DFT results

PBEsol run on AlCHf₂ (space group R-3m), on the lattice of Hf2GaC (remark: without LO-TO splitting) finished: top optical phonon = 616 cm-1
PBEsol run on ordered In₀.₂₅Ga₀.₇₅P (space group Amm2) (remark: without LO-TO splitting) finished: top optical phonon = 363 cm-1
r2SCAN run on OY₃Zr (space group Pm-3m) (remark: without LO-TO splitting) finished: top optical phonon = 306 cm-1
PBEsol run on BiO₅V (space group C2/c) (remark: without LO-TO splitting) finished: top optical phonon = 881 cm-1